DFT results

Task: estimate the DFT (r2SCAN) result for the (0 0 1) face of Ba2 Ni1 O4 (I4/mmm) (12.9 Å thick film).
Answer: mean nearest-neighbour distance 2.138 Å, vertical distance between the film's topmost and bottommost nuclei 10.25 Å and minimum atomic pair distance r_min 1.869 Å

Q: What does DFT (r2SCAN) give for the (1 0 0) face of In2 Sb4 Sn1 Zn1 (I-42m) (6.4 Å thick film)?
A: The mean nearest-neighbour distance is 2.778 Å, the vertical distance between the film's topmost and bottommost nuclei is 6.763 Å and the minimum atomic pair distance r_min is 2.720 Å.

Q: What does hybrid DFT (HSE06) give for the (0 1 0) face of Ag2 Cd1 S1 Se3 Si1 (Cm) (8.2 Å thick film)?
A: The mean nearest-neighbour distance is 2.364 Å, the vertical distance between the film's topmost and bottommost nuclei is 8.180 Å and the minimum atomic pair distance r_min is 2.205 Å.

Q: What does DFT-PBEsol give for the (11-20) face of Al5 Co2 (R-3m) (4.1 Å thick film)?
A: The mean nearest-neighbour distance is 2.481 Å, the vertical distance between the film's topmost and bottommost nuclei is 2.935 Å and the minimum atomic pair distance r_min is 2.186 Å.

Task: estimate the DFT (r2SCAN) result for the (11-20) face of C1 Mo2 Ta1 (P63/mmc) (4.5 Å thick film).
Answer: mean nearest-neighbour distance 2.192 Å, vertical distance between the film's topmost and bottommost nuclei 3.197 Å and minimum atomic pair distance r_min 2.017 Å

Task: estimate the DFT (r2SCAN) result for the (010) surface of Ga2V2O7 (C2/m) (8.5 Å film).
Answer: mean nearest-neighbour distance 1.814 Å, vertical distance between the film's topmost and bottommost nuclei 7.502 Å and minimum atomic pair distance r_min 1.748 Å

Task: estimate the DFT (r2SCAN) result for the (1 1 0) face of Al2 Ba1 Pd1 Pt1 (Cmme) (6.7 Å thick film).
Answer: mean nearest-neighbour distance 2.661 Å, vertical distance between the film's topmost and bottommost nuclei 4.854 Å and minimum atomic pair distance r_min 2.472 Å

Task: estimate the DFT-PBEsol result for the (1 1 0) face of Fe2 In1 Ti1 (P4/mmm) (8.5 Å thick film) (remark: doubtful).
Answer: mean nearest-neighbour distance 2.462 Å, vertical distance between the film's topmost and bottommost nuclei 7.342 Å and minimum atomic pair distance r_min 2.375 Å

Task: estimate the DFT (r2SCAN) result for the (1 0 0) face of Fe1 La1 P2 Ru1 (I-4m2) (3.9 Å thick film).
Answer: mean nearest-neighbour distance 2.389 Å, vertical distance between the film's topmost and bottommost nuclei 3.911 Å and minimum atomic pair distance r_min 2.228 Å

Task: estimate the DFT (r2SCAN) result for the (1 0 0) face of N5 Nb2 Zr3 (C2/m) (4.6 Å thick film).
Answer: mean nearest-neighbour distance 2.038 Å, vertical distance between the film's topmost and bottommost nuclei 3.461 Å and minimum atomic pair distance r_min 1.983 Å

Task: estimate the hybrid DFT (HSE06) result for the (1 0 0) face of Cd1 Na2 O4 Ti1 (I-4) (12.7 Å thick film).
Answer: mean nearest-neighbour distance 1.959 Å, vertical distance between the film's topmost and bottommost nuclei 11.88 Å and minimum atomic pair distance r_min 1.710 Å

Task: estimate the DFT (r2SCAN) result for the (100) surface of Pt2NiCu3 (C2/m) (3.9 Å film).
Answer: mean nearest-neighbour distance 2.509 Å, vertical distance between the film's topmost and bottommost nuclei 2.481 Å and minimum atomic pair distance r_min 2.479 Å

Q: What does DFT (r2SCAN) give for the (1 1 0) face of In4 Ni3 (C2/m) (7.8 Å thick film)?
A: The mean nearest-neighbour distance is 2.527 Å, the vertical distance between the film's topmost and bottommost nuclei is 6.875 Å and the minimum atomic pair distance r_min is 2.422 Å.

Task: estimate the DFT (r2SCAN) result for the (0 1 0) face of Ni1 Pt1 Zn3 (C2/c) (13.6 Å thick film).
Answer: mean nearest-neighbour distance 2.569 Å, vertical distance between the film's topmost and bottommost nuclei 12.12 Å and minimum atomic pair distance r_min 2.533 Å

Task: estimate the hybrid DFT (HSE06) result for the (0 0 1) face of Se3 Ta1 Tl1 (Pnma) (14.7 Å thick film).
Answer: mean nearest-neighbour distance 2.593 Å, vertical distance between the film's topmost and bottommost nuclei 14.23 Å and minimum atomic pair distance r_min 2.358 Å

Task: estimate the DFT-PBEsol result for a slab model of the (001) surface of Ba1 Ca1 Sn1 (t ≈ 10 Å, outermost Ba atoms replaced with Mg).
Answer: mean nearest-neighbour distance 3.162 Å, thickness between the outermost atoms 6.525 Å and distance from a substituent to the closest unsubstituted atom of the slab 3.040 Å

Task: estimate the DFT (r2SCAN) result for the (100) surface of Ca8Mg2In (Imm2) (8.2 Å film).
Answer: mean nearest-neighbour distance 3.294 Å, vertical distance between the film's topmost and bottommost nuclei 6.014 Å and minimum atomic pair distance r_min 3.145 Å

Task: estimate the DFT-PBEsol result for the (11-20) face of Al1 Cu3 Ni1 (R3m) (7.8 Å thick film).
Answer: mean nearest-neighbour distance 2.429 Å, vertical distance between the film's topmost and bottommost nuclei 7.193 Å and minimum atomic pair distance r_min 2.305 Å

Q: What does DFT (r2SCAN) give for the (10-10) face of Au1 Ni1 Pd2 (R-3m) (5.6 Å thick film)?
A: The mean nearest-neighbour distance is 2.569 Å, the vertical distance between the film's topmost and bottommost nuclei is 5.128 Å and the minimum atomic pair distance r_min is 2.368 Å.

Task: estimate the DFT (r2SCAN) result for the (1 1 0) face of Pd1 Pt1 Zn4 (C2/m) (13.4 Å thick film).
Answer: mean nearest-neighbour distance 2.618 Å, vertical distance between the film's topmost and bottommost nuclei 12.12 Å and minimum atomic pair distance r_min 2.568 Å

Task: estimate the DFT (r2SCAN) result for the (1 1 0) face of Nb2 Ru1 Te4 (C2/m) (10.6 Å thick film).
Answer: mean nearest-neighbour distance 2.665 Å, vertical distance between the film's topmost and bottommost nuclei 10.03 Å and minimum atomic pair distance r_min 2.594 Å

Q: What does DFT-PBEsol give for the (1 0 0) face of Ce1 K1 Se4 (P4/nbm) (12.5 Å thick film)?
A: The mean nearest-neighbour distance is 2.678 Å, the vertical distance between the film's topmost and bottommost nuclei is 10.97 Å and the minimum atomic pair distance r_min is 2.444 Å.

Task: estimate the DFT (r2SCAN) result for the (11-20) face of ordered Hf2CSi0.5Ge0.5 (P-6m2) (8.1 Å thick film).
Answer: mean nearest-neighbour distance 2.270 Å, vertical distance between the film's topmost and bottommost nuclei 6.593 Å and minimum atomic pair distance r_min 2.118 Å

Q: What does DFT (r2SCAN) give for the (110) surface of Sc2Hf2N3 (C2/m) (9.1 Å film)?
A: The mean nearest-neighbour distance is 2.136 Å, the vertical distance between the film's topmost and bottommost nuclei is 8.078 Å and the minimum atomic pair distance r_min is 2.036 Å.